Calculated properties

We ran r2SCAN on Cs₃CuO₃ (P6₃/m, no. 176) and found that its volumetric mass density is 4.59 g cm⁻³, its decomposition energy ΔE_d (compound minus competing phases) is 19 meV atom⁻¹ and its atomisation energy per atom is 3.21 eV/atom.

We ran r2SCAN on TmPdZn (Pnma, no. 62) and found that its volumetric mass density is 10.10 g cm⁻³ and its total density of states (TDOS) at E_F is 0.41 per eV per atom.

We ran r2SCAN on Na3WO3F3 (R3) and found that its volumetric mass density is 4.51 g cm⁻³, its decomposition energy ΔE_d (compound minus competing phases) is -23 meV atom⁻¹ and its atomisation energy per atom is 4.95 eV/atom.

We ran r2SCAN on NaFe2O2N (Cmc21) and found that its volumetric mass density is 3.90 g cm⁻³ and its atomisation energy per atom is 4.62 eV/atom.

As measured, LiAlO2 (phase not stated) has a density of 2.55 g/cm³. When LiAlO₂ (lithium aluminum oxide) (C2/m, no. 12) is calculated with r2SCAN, the volumetric mass density is 3.55 g cm⁻³ and the atomisation energy per atom is 5.61 eV/atom.

When Ta₂WSe (P4/nmm, no. 129) is calculated with r²SCAN+rVV10, the volumetric mass density is 14.37 g cm⁻³, the atomisation energy per atom is 7.32 eV/atom and the total density of states (TDOS) at E_F is 0.637 per eV per atom.

When KEuCu₂Te₄ (P4mm, no. 99) is calculated with r²SCAN+rVV10, the volumetric mass density is 6.41 g cm⁻³, the decomposition energy ΔE_d (compound minus competing phases) is 23 meV atom⁻¹, the atomisation energy per atom is 3.49 eV/atom and the total density of states (TDOS) at E_F is 0.48 per eV per atom.

When BiB3O6 (C2) is measured, the density is 4.8969 g/cm³ (single crystal). When BIBO (BiBO) is calculated with r²SCAN+D4, the volumetric mass density is 5.09 g cm⁻³.

In the lab, CoSO4 (Cmcm) shows a density of 3.87 g/cm³ (low-temperature orthorhombic, NiSO4 type, powder, 298 K). When CoSO4 (Cmcm) is calculated with r²SCAN+U, the volumetric mass density is 3.84 g cm⁻³.

We ran r²SCAN+rVV10 on Hg₃Ga₄Se₉ (C2, no. 5) and found that its volumetric mass density is 6.46 g cm⁻³, its decomposition energy ΔE_d (compound minus competing phases) is 12 meV atom⁻¹ and its atomisation energy per atom is 2.96 eV/atom.

In experiments on LaBO3 (high-temperature monoclinic, P21/m), the density is 5.06 g/cm³ (directly measured density). When LaBO3 (P212121) (no spin) is calculated with PBE, the volumetric mass density is 4.68 g cm⁻³ and the atomisation energy per atom is 7.03 eV/atom.

Experimentally, CsS (Immm) has a density of 3.83 g/cm³. We ran r2SCAN on CsS (Immm) and found that its volumetric mass density is 3.18 g cm⁻³, its decomposition energy ΔE_d (compound minus competing phases) is -55 meV atom⁻¹ and its atomisation energy per atom is 2.95 eV/atom.

When Zn2SiS4 (Pc) is calculated with PBE, the volumetric mass density is 3.27 g cm⁻³, the decomposition energy ΔE_d (compound minus competing phases) is 40 meV atom⁻¹ and the atomisation energy per atom is 3.44 eV/atom.

When NaBiPd2F8 (I422) is calculated with r²SCAN+rVV10, the volumetric mass density is 6.12 g cm⁻³, the decomposition energy ΔE_d (compound minus competing phases) is 25 meV atom⁻¹ and the atomisation energy per atom is 3.73 eV/atom.

When Pd₃Pt (I4/mmm, no. 139) is calculated with r2SCAN, the volumetric mass density is 14.20 g cm⁻³, the decomposition energy ΔE_d (compound minus competing phases) is 4 meV atom⁻¹, the atomisation energy per atom is 4.52 eV/atom and the total density of states (TDOS) at E_F is 1.17 per eV per atom.

We ran PBE on Zr2Ir2Sn (P4/mbm) and found that its volumetric mass density is 11.81 g cm⁻³, its decomposition energy ΔE_d (compound minus competing phases) is 45 meV atom⁻¹, its atomisation energy per atom is 6.80 eV/atom and its total density of states (TDOS) at E_F is 0.23 per eV per atom.

When MnFeO₃(OH) (C2/m, no. 12) is calculated with r²SCAN+rVV10, the volumetric mass density is 4.95 g cm⁻³, the decomposition energy ΔE_d (compound minus competing phases) is 53 meV atom⁻¹ and the atomisation energy per atom is 4.84 eV/atom.

We ran r²SCAN+rVV10 on ordered In₀.₇₅Al₀.₂₅As₀.₅P₀.₅ (Pmc2₁, no. 26) and found that its volumetric mass density is 4.79 g cm⁻³, its decomposition energy ΔE_d (compound minus competing phases) is 26 meV atom⁻¹ and its atomisation energy per atom is 3.54 eV/atom.

When Ca₂TeCl₂ (R3̄m, no. 166) is calculated with r²SCAN+rVV10, the volumetric mass density is 3.15 g cm⁻³, the decomposition energy ΔE_d (compound minus competing phases) is 51 meV atom⁻¹ and the atomisation energy per atom is 4.32 eV/atom.

Experimentally, V7S8 (eliopoulosite, P3221) has a density of 4.545 g/cm³ (single crystal, natural, about 6% Ni, Fe, Co, Mo for V, X-ray density). When V₇S₈ (P3̄m1, no. 164) (NM calculation) is calculated with PBE, the volumetric mass density is 4.82 g cm⁻³, the atomisation energy per atom is 5.06 eV/atom and the total density of states (TDOS) at E_F is 0.90 per eV per atom.

When Ir₂B (Fm3̄m, no. 225) is calculated with r2SCAN, the volumetric mass density is 17.61 g cm⁻³, the atomisation energy per atom is 6.76 eV/atom and the total density of states (TDOS) at E_F is 0.99 per eV per atom.

When ScCoSi₂ (Cmcm, no. 63) is calculated with r2SCAN, the volumetric mass density is 4.85 g cm⁻³, the decomposition energy ΔE_d (compound minus competing phases) is 19 meV atom⁻¹, the atomisation energy per atom is 5.21 eV/atom and the total density of states (TDOS) at E_F is 0.24 per eV per atom.

We ran r²SCAN+rVV10 on K₂WCl₆ (potassium hexachlorotungstate(IV)) (I4/m, no. 87) and found that its volumetric mass density is 3.39 g cm⁻³, its decomposition energy ΔE_d (compound minus competing phases) is -31 meV atom⁻¹ and its atomisation energy per atom is 3.71 eV/atom.

We ran r2SCAN on CsLi2BP2 (I4/mmm) and found that its volumetric mass density is 2.71 g cm⁻³, its decomposition energy ΔE_d (compound minus competing phases) is 58 meV atom⁻¹ and its atomisation energy per atom is 3.40 eV/atom.